At the HSE06 hybrid DFT level, Al<sub>2</sub>Cu<sub>3</sub>Ag<sub>2</sub> in No. 12 shows a formation energy per atom of -0.1 eV per atom. According to DFT (PBEsol), Zn<sub>3</sub>Au<sub>2</sub>CuLa<sub>3</sub>Mg<sub>3</sub> in No. 44 has a formation energy per atom of -0.4 eV per atom. According to MS-PBEl, BaSrCuAg in F-43m has a formation energy per atom of 0.0 eV per atom. According to HSE06+D3(BJ), TiHfS<sub>6</sub> in No. 6 has a formation energy per atom of -1.4 eV per atom. According to r2SCAN meta-GGA, TaMoN in P4/nmm has a formation energy per atom of -0.9 eV per atom. According to HSE06 hybrid DFT, CuInSiSe4 in I-4 has a formation energy per atom of -0.6 eV per atom. At the DFT (PBEsol) level, NiTiSi<sub>2</sub> in No. 31 shows a formation energy per atom of -0.6 eV per atom. At the AM05 level, Al<sub>3</sub>InP<sub>2</sub>SbAs in No. 8 shows a formation energy per atom of -0.3 eV per atom. At the rVV10 level, NiMoTi<sub>2</sub> in No. 123 shows a formation energy per atom of -0.3 eV per atom. At the PET-OMAD-S (machine-learned potential) level, BaCaLa2Cu in P4/mmm shows a formation energy per atom of 0.1 eV per atom. At the MACE-MPA-0 (machine-learned potential) level, Na<sub>6</sub>OTe<sub>2</sub> in No. 225 shows a formation energy per atom of -1.0 eV per atom. According to r2SCAN meta-GGA, PdFe<sub>4</sub>Cr in No. 216 has a formation energy per atom of 0.2 eV per atom.